Computed values

Q: What does HSE06 give for a Si substitutional on As (Si_As) (next to 1 As and 3 Pd) in IrPd₃As₈ in R3̄ (1-in-16 replacement)?
A: The electronic density of states near the Fermi level (within about 0.4 eV) is 0.277 states/eV per atom.

Task: estimate the r2SCAN result for YSi3 in I4/mmm.
Answer: electronic density of states near the Fermi level (within about 0.4 eV) 0.334 states/eV per atom

Task: estimate the BLYP result for a neutral vacancy on the Ca sublattice (V_Ca) (11-fold site) in Ca₄Ag₃Bi₈ in P4̄m2 (cell size N_atoms = 30).
Answer: electronic density of states near the Fermi level (within about 0.4 eV) 0.509 states/eV per atom

Task: estimate the LDA result for a neutral vacancy on the Mg sublattice (V_Mg) in BaMg₂AgIn in I4mm (cell size N_atoms = 45).
Answer: electronic density of states near the Fermi level (within about 0.4 eV) 0.686 states/eV per atom

Q: What does HISS give for a neutral vacancy on the Sb sublattice (V_Sb) in Zr₂Ni₄GaSb in P3̄m1 (cell size N_atoms = 32)?
A: The electronic density of states near the Fermi level (within about 0.4 eV) is 0.365 states/eV per atom.

Q: What does HSE06 give for Al substituting for Pt in L12 Pt3In in Pm-3m (1 in 24)?
A: The electronic density of states near the Fermi level (within about 0.4 eV) is 0.419 states/eV per atom.

Q: What does r2SCAN give for an Ag substitutional on Pt (Ag_Pt) in BaPtSnGe₂ in I4mm (1-in-5 replacement)?
A: The electronic density of states near the Fermi level (within about 0.4 eV) is 0.342 states/eV per atom.

Q: What does PBEsol give for SrPtAuIn in R3m?
A: The electronic density of states near the Fermi level (within about 0.4 eV) is 0.401 states/eV per atom.

Task: estimate the MS-B86bl result for a Cu substitutional on Mn (Cu_Mn) in MnFeAl₄ in P4/mmm (1-in-4 replacement).
Answer: electronic density of states near the Fermi level (within about 0.4 eV) 0.254 states/eV per atom, spin polarization near the Fermi level -33.39 %, total spin magnetic moment of the cell 2.432 μ_B and maximum site-projected spin moment 1.165 μ_B

Task: estimate the PBEsol result for an In substitutional on Sb (In_Sb) in Hf₆IrSb₂ in P31m (1-in-6 replacement).
Answer: electronic density of states near the Fermi level (within about 0.4 eV) 0.699 states/eV per atom

Task: estimate the PBEsol result for a Br substitutional on Cl (Br_Cl) in elpasolite Cs₂NaYbCl₆ (1-in-24 replacement).
Answer: electronic density of states near the Fermi level (within about 0.4 eV) 1.893 states/eV per atom

Q: What does r2SCAN+SOC give for Ta substituting for Nb in Hf2ZrNbN4 in Pmm2 (1 in 4)?
A: The electronic density of states near the Fermi level (within about 0.4 eV) is 0.316 states/eV per atom.